compound & space group & system & method & remark & average electron effective mass [m0] \\
\hline
Sc$_2$MnS$_2$Se$_2$ & P1, #1 & - & DFT (r2SCAN) & - & 2.30 \\
B$_{12}$AsP & R3m, #160 & - & DFT (r2SCAN) & - & 0.35 \\
AgCsO$_2$ & Pmmm, #47 & - & N12 & - & 0.94 \\
LiSrSb & P4/nmm & - & DFT (PBEsol) & doubtful & 0.15 \\
AsPTe$_3$ & Cm, #8 & - & r²SCAN+D3(BJ) & doubtful: the gap is so narrow that the bands may be inverted & 0.20 \\
PbBaTe$_2$ & R3m, #160 & - & GLLB-SC & - & 0.26 \\
KAsS2 & P-3m1 & - & hybrid DFT (HSE06) & - & 0.22 \\
Al$_2$BaS$_2$Se$_2$ & Cccm, #66 & - & DFT (r2SCAN) & doubtful & 0.67 \\
CsIF2 & P63/mmc & - & DFT (PBEsol) & - & 0.89 \\
Ca$_4$Li$_2$Na$_2$SbAsP$_2$ & Pm, #6 & - & DFT (r2SCAN) & - & 0.48 \\
KBa2TlI6 & R3 & - & r²SCAN+D4 & - & 1.26 \\
Mg2AgGaSe4 & I-42m & - & DFT (r2SCAN) & - & 0.17 \\
TiPbK$_2$Te$_4$ & P2/m, #10 & - & hybrid DFT (HSE06) & doubtful & 0.59 \\
SrCd2O3 & Immm & - & DFT (r2SCAN) & - & 0.23 \\
FeCrF$_6$ & R$\bar{3}$, #148 & - & PBEsol+U & not the ground state; doubtful & 4.10 \\
KNaSeS & P3m1, #156 & - & WC & - & 0.23 \\
Cd$_3$ZnTe$_3$Se & R3m, #160 & - & r²SCAN+D3(BJ) & - & 0.10 \\
BaHOI & P6$_3$mc, #186 & - & PBEsol+D3(BJ) & - & 0.34 \\
SnCuScS$_3$ & P2$_1$/m, #11 & - & hybrid DFT (HSE06) & - & 0.57 \\
AlGaSrS$_4$ & P4/nbm, #125 & - & DFT (PBEsol) & - & 0.37 \\
YAsS$_2$ & Cm, #8 & - & DFT (r2SCAN) & - & 0.42 \\
PtNa$_2$F$_6$ & Fm$\bar{3}$m, #225 & - & DFT (r2SCAN) & - & 1.46 \\
Rb3KBr4F4 & Amm2 & - & hybrid DFT (HSE06) & - & 1.14 \\
Zr$_2$SrBaO$_6$ & I$\bar{4}$2m, #121 & - & AM05 & - & 0.69 \\
CaNaP & P$\bar{6}$2m, #189 & - & DFT (r2SCAN) & - & 0.32 \\
CdBa$_2$O$_3$ & C2/c, #15 & - & r²SCAN+D3(BJ) & - & 0.43 \\
PbSrSO$_6$ & P312, #149 & - & PBEsol+D3(BJ) & - & 0.43 \\
Be$_3$Cd$_3$S$_2$Se$_4$ & P3m1, #156 & - & DFT (r2SCAN) & - & 0.21 \\
GeSiS$_4$ & I$\bar{4}$, #82 & - & DFT (r2SCAN) & - & 0.96 \\
SnGeS$_4$ & I$\bar{4}$, #82 & - & MVS & - & 0.51 \\
rocksalt NaBr & Fm$\bar{3}$m, #225 & +1% uniaxial strain along [110] & LDA+SOC & - & 0.30 \\
ZrSc$_2$Ba$_3$S$_5$O$_4$ & P1, #1 & - & DFT (PBEsol) & - & 2.19 \\